First-principles data

compound & symmetry & system & theory & remark & result \\
\hline
amorphous In-Ga oxide (In:Ga = 1:5) & - & O atom (neighbours Ga at 1.95 Å (which has 3 O), Ga at 2.00 Å (5 O), In at 2.10 Å (3 O), In at 2.58 Å (5 O); 2.59 Å from the defect) at an O vacancy holding one H (charge -1; as H on metal; the missing O was bonded to 1 In and 2 Ga; nearest metals In at 1.8 Å, Ga at 2.0 Å, Ga at 2.2 Å, Ga at 3.3 Å and Ga at 3.5 Å) & HSE06 ΔSCF on r2SCAN geometries & not checked against measurements; a learned potential made the glass; metals trap two of the electrons, and in HSE06 such forms are almost never as stable as charge +1; without the cell's charged background, about 0.2 eV higher per unit of positive charge & ΔE$_{B}$(O 1s) with respect to the pristine-film O average -0.21 eV \\
α-Al2O3 & R-3c & C on O's site next to Zn on Al's site, charge -1, spin 1, about C1 symmetry, nucleus: Zn with 4 O at 1.95 to 2.16 Å and 1 C at 2.14 Å, part of the defect, 2.14 Å from the atom with the most spin & HSE06 hybrid DFT & the isotropic part lacks core polarization & ⁶⁷Zn HFC tensor eigenvalue of least magnitude 24.2 MHz; ⁶⁷Zn principal hyperfine coupling constant (intermediate in magnitude) 25.5 MHz; largest-magnitude principal value of the ⁶⁷Zn hyperfine tensor 39.9 MHz \\
(101) surface of α-cristobalite SiO$_{2}$ with 4.9 Q³ silanols/nm² & - & band of the skeletal bend at C bonded to O and Ru (mixed with the skeletal bend at Ru bonded to seven C and O; the 3rd highest in wavenumber of 3 such; one mode per cell) at the reacting site after the step O-H* + RuCpEt(CO)2 → O-Ru(C5H5)(CO)2* + C2H6, in-plane cell area of 1.6 nm² & DFT (PBEsol) & such values missed their lab check in r2SCAN+rVV10; the product may have lower forms & harmonic wavenumber 447 1/cm \\
argutite (GeO$_{2}$) & - & Co dopant on a Ge site (Co$_{\mathrm{Ge}}$), spin-polarized, total moment 1 μB at charge state 0 and 0 μB at charge state -1 & HSE06 hybrid DFT & such values missed their lab check & emission FWHM at 0 K for electron capture in charge state 0 0.56 eV \\
Ta$_{5}$N$_{6}$ & P6$_{3}$/mcm & Zr dopant on a Ta site (Zr$_{\mathrm{Ta}}$), most favorable crystallographically distinct site & optB86b-vdW on r2SCAN geometries & not checked against measurements & Zr impurity formation energy, referenced to bulk Zr and bulk Ta -1.66 eV \\
clean β-Ga$_{2}$O$_{3}$ (010) surface & - & ordered monolayer of the carboxylic acid C9H18O2 (R-COOH → RCOO* + H*, R = octyl, H* on a surface anion) & r2SCAN+rVV10 on rev-vdW-DF2 geometries & this kind of calculation missed its lab check & coverage Γ of lowest E per molecule (tested at 1.46, 2.91 and 4.37) 1.46 molecules/nm² \\
oxidative addition Pt(CH$_{2}$CHCH$_{2}$)$_{2}$(g) + CH$_{4}$(g) → PtH(CH$_{2}$CHCH$_{2}$)$_{2}$(CH$_{3}$)(g) & - & - & CCSD(T)//ωB97X-D3(BJ) & the same calculation in ωB97M-V missed its lab check on transition metals' reaction enthalpies; a species has a lower, rearranged form & enthalpy of reaction at 298 K 104.5 kJ mol⁻¹ \\
TiSi$_{2}$(131) surface step SiClI(ad) → SiCl(ad) + I(ad) (Strukturbericht C54, Si/Ti-terminated, cell edges a < b < c) & - & - & RPBE//rev-vdW-DF2 & no saddle was found on the path; further bonds break past the saddle & barrier along the proposed path, relative to the adsorbed reactant 0.00 eV \\
Mo & Im-3m & randomly placed F atoms on Mo sites, 12.0 per 100 lattice sites & DFT (PBEsol) & the lattice partly rebuilt itself on relaxing & calculated density 9.61 g/cc; volume change relative to the perfect crystal with the same number of lattice sites (uncertainty at least 0.5 percentage points) -1.5 % \\
reaction of the HF$_{2}$⁻ anion with TaO(OH)$_{2}$–OTaO(OH)$_{2}$ (model compound for Ta$_{2}$O$_{5}$) that cleaves the Ta–O linkage in water & - & explicit solvation by 4 extra H2O, etchant conc. 1 M, alternate mechanism to the lowest found, via initial addition of the new ligand to the metal & r2SCAN-D4/SMD//B3LYP-D4 & this method missed its lab check; rough, as a constrained structure stands in for a saddle; the metal has fewer neighbors than in many solids, so may react far more easily than its film; the metal may hold too few waters; ωB97M-V's barriers on metals are below measured ones; forms with a further bridge, which can be much lower, were left out & ΔG‡(25 °C, largest rise from reactants or any earlier minimum) 64.3 kJ mol⁻¹ \\
amorphous Ta2O5 with 4.7 OH per nm² & - & reaction O-Zr(C5H5)(NMe2)2* + H2O → O-Zr(C5H5)(NMe2)(OH)* + HNMe2 (co-reactant's ligand exchange; following O-H* + ZrCp(NMe2)3 → O-Zr(C5H5)(NMe2)2* + HNMe2; the grafted Zr is bonded to one O of the surface; one surface proton has also moved), 1.27 nm² cell & ωB97M-V//r2SCAN+rVV10 & not checked against measurements; one patch of a glass that a learned potential made; the starting surface has a lower form & ΔE$_{ads}$ before reaction (negative if bound) -1.03 eV; ΔE$_{rxn}$ from the separated reactants to the separated products, at the most favourable site found -0.58 eV \\
amorphous InGaZnO$_{4}$ with 6.9 OH/nm² & - & band of the O-H stretch of weakly hydrogen-bonded OH bonded to two Zn (one mode per cell) at the reacting site before the step O-H* + O-MoO2Cl* → (O)2MoO2* + HCl (earlier: MoO2Cl2 binds at O-H and loses Cl as HCl), in-plane cell area of 1.2 nm² & DFT (PBEsol) & one small patch, and a learned potential made the glass & average interatomic distance in the bonds that stretch 0.977 angstrom \\